Within r²SCAN, a substitutional germanium impurity at the aluminum site (GeAl) in Ag2AlTeSe4 (P1) (1 of 4 replaced) is found to have an electronic density of states near the Fermi level (within about 0.4 eV) of 0.360 states/eV per atom.

A neutral C vacancy (next to 6 W) in NbWAlC (P-3m1) (32-atom cell) was studied in r²SCAN, where its electronic density of states near the Fermi level (within about 0.4 eV) equals 0.341 states/eV per atom.

Within HISS, Mo3Ru (Pm-3n) is found to have an electronic density of states near the Fermi level (within about 0.4 eV) of 0.775 states/eV per atom.

Neutral antisite gold on the lanthanum sublattice (AuLa) in Ba3LaAu4 (P4/mmm) (32-atom host supercell) was studied in PBEsol, where its electronic density of states near the Fermi level (within about 0.4 eV) equals 0.726 states/eV per atom.

Within TM, a substitutional copper impurity at the gallium site (CuGa) in Ba3Ga2Al3 (P63/mmc) (1 of 8 replaced) is found to have an electronic density of states near the Fermi level (within about 0.4 eV) of 0.481 states/eV per atom.

A neutral copper vacancy (VCu) in CaAuCuGe2 (I-4m2) (25-atom host supercell) was studied in r2SCAN-L, where its electronic density of states near the Fermi level (within about 0.4 eV) equals 0.359 states/eV per atom.

Within LDA, Zr5Sn3P (P63/mcm) is found to have an electronic density of states near the Fermi level (within about 0.4 eV) of 0.534 states/eV per atom.

A neutral gold vacancy (VAu) (next to 8 Au and 2 Cu) in SrAu11Cu (P-1) (26-atom host supercell) was studied in r2SCAN+SOC, where its electronic density of states near the Fermi level (within about 0.4 eV) equals 0.273 states/eV per atom.